Calculated properties

hybrid DFT (HSE06) run on ordered GaTe0.5S0.5 [P4/mmm, #123] finished: calculated band gap = 0.0 eV
DFT-PBEsol run on Pb2Hg2SeTe3 [Pmm2] finished: calculated band gap = 0.0 eV
hybrid DFT (HSE06) run on HfTi2SiO8 [Pmmn, #59], using the HfSn2SiO8 cell parameters finished: calculated band gap = 3.1 eV
DFT-PBEsol run on ZrRuSi4C6 [Pmm2, #25] finished: calculated band gap = 0.0 eV
TASK run on Cd3MnTe4 [R3m, #160], spin polarisation off finished: calculated band gap = 0.0 eV
DFT (LDA) run on K2RuI6 [Fm-3m, #225] finished: calculated band gap = 0.0 eV
TASK run on TiNb4 [C2/m, #12], ε_[100] = +0.8%, uniaxial finished: calculated band gap = 0.0 eV
hybrid DFT (HSE06) run on Ba3Ag2Sb4 [C2/m, #12], [001]–[010] shear strain: +3% finished: calculated band gap = 0.0 eV
PBEsol+D3(BJ) run on ordered In0.6Al0.4N [C2/m, #12] finished: calculated band gap = 1.2 eV [measured: In0.6Al0.4N (alloy, P63mc): optical gap 2.3 eV (film, 298 K, apparent gap, high residual carrier concentration, optical transmittance)]
MS1 run on ordered NaBa0.5Sr0.5BO3 [Cm, #8] finished: calculated band gap = 4.4 eV
HSEsol run on BaMnAs [P4/nmm], at 4.5 GPa (remark: doubtful: it relaxed to a cell whose proportions differ from the given one's by over 8%) finished: calculated band gap = 0.0 eV
hybrid DFT (HSE06) run on In3Sb2As [I4/mmm, #139], ε_[110] = +0.8%, uniaxial finished: calculated band gap = 0.0 eV
hybrid DFT (HSE06) run on Cs2Ag2HfSe4 [C222, #21] finished: calculated band gap = 2.7 eV
DFT-PBEsol run on GdCuSi [P6_3/mmc, #194], -1.5% (10-10) biaxial strain finished: calculated band gap = 0.0 eV
hybrid DFT (HSE06) run on theta-TaN [P-6m2], -1.2% biaxial strain in the (10-10) plane finished: calculated band gap = 0.0 eV [measured: unstrained TaN (ε, hexagonal B35): band gap 0 eV (a metal, no gap)]
MGGAC run on Rb2InBiBr6 [Fm-3m, #225] finished: calculated band gap = 1.1 eV